PBEsol ΔSCF on r²SCAN+rVV10 geometries run on a-SiO2 with OH coverage of 4.1 nm⁻², Cl atom (in Cl4W; bonded to W; one of 4 alike) of the adsorbed product of the step O-H* + O-WCl5* → (O)2WCl4* + HCl (earlier: WCl6 binds at O-H and loses Cl as HCl), coverage 0.69 per nm² (remark: not checked against measurements; one small patch, and a learned potential made the glass; the surface is metastable, as it has a lower form; the product may have lower forms; less sure, as electrons probably drifted into a level that the hole pulls down) finished: Cl 2p3/2 binding energy minus that of Cl bonded to W in gaseous WCl6 = -1.04 eV
HSE06 ΔSCF on r²SCAN+rVV10 geometries run on fluorinated monoclinic HfO2(-111) surface (18.3 F/nm²), Cl atom (bonded to Mo; one of 4 alike) of intact adsorbed MoOCl4, coverage 0.76 per nm² (remark: not checked against measurements; the surface is metastable, as it has a lower form) finished: Cl 2p3/2 binding energy minus that of Cl bonded to Mo in gaseous MoOCl4 = -1.15 eV
HSE06 ΔSCF on r²SCAN+rVV10 geometries run on bare (110) face of InP, Cl atom (in Cl3Si; bonded to Si; Cl-Si 2.06 Å; one of 2 alike) of the adsorbed product of the step Si2Cl6 → SiCl3* + SiCl3* (SiCl3 = trichlorosilyl), coverage 0.68 per nm² (remark: not checked against measurements; the product may have lower forms) finished: Cl 2p3/2 binding energy minus that of Cl bonded to Si in gaseous Si2Cl6 = -2.17 eV
r²SCAN ΔSCF on r²SCAN+rVV10 geometries run on bare Si0.5Ge0.5(100), with buckled dimers (p(2×2)), Cl atom (bonded to Al, and to Si of the surface) of intact adsorbed AlCl3, coverage 0.82 per nm² (remark: not checked against measurements; one random arrangement of the alloy) finished: Cl 2p3/2 binding energy minus that of Cl bonded to Al in gaseous AlCl3 = -1.79 eV, initial-state term of ΔE_B(Cl 2p3/2) relative to Cl attached to Al in AlCl3 gas = 0.75 eV, Cl 2p3/2 core-level shift minus its initial-state part, relative to Cl bonded to Al in gas-phase AlCl3 = -2.54 eV